Calculated properties

Q: What does DFT (r2SCAN) give for Fe2NdSi2 (I4/mmm)?
A: The formation enthalpy is -0.52 eV/atom.

Task: estimate the r²SCAN+rVV10 result for NaBeCrTe3 (Cmcm).
Answer: formation enthalpy -0.57 eV/atom

Q: What does DFT (r2SCAN) give for RbOsV2O8 (C2/m)?
A: The formation enthalpy is -2.12 eV/atom.

Q: What does r²SCAN+rVV10 give for C17H13BrClNO (P-1)?
A: The formation enthalpy is -0.08 eV/atom.

Task: estimate the r²SCAN+rVV10 result for C9H13N3O5 (P21).
Answer: formation enthalpy -0.32 eV/atom

Q: What does r²SCAN+U+rVV10 give for AgCl6Co2K (C2/c)?
A: The formation enthalpy is -1.18 eV/atom.

Task: estimate the DFT (r2SCAN) result for InLa4Si (P21/m).
Answer: formation enthalpy -0.52 eV/atom

Task: estimate the DFT (r2SCAN) result for Co3Ni2Pt3 (Immm).
Answer: formation enthalpy -0.10 eV/atom

Task: estimate the r²SCAN+U+rVV10 result for Br7Fe2Li2 (Pc).
Answer: formation enthalpy -1.02 eV/atom

Q: What does DFT (r2SCAN) give for Cu2SnZr2 (Cmmm)?
A: The formation enthalpy is -0.35 eV/atom.

Task: estimate the r²SCAN+rVV10 result for O4Os (C2/c).
Answer: formation enthalpy -1.02 eV/atom
When it is measured, the formation enthalpy is -394.1 kJ/mol.

Q: What does r²SCAN+rVV10 give for C10H11F4N3O6 (C2)?
A: The formation enthalpy is -0.74 eV/atom.